Simulation summary

r2SCAN+rVV10 with HSE06 band edges run on TiAl (110)/La2O2Se (01-11) stack (remark: this method failed a lab check: a barrier's change between two metals on one substrate) finished: n-type Schottky barrier = 0.87 eV, p-type Schottky barrier = 2.39 eV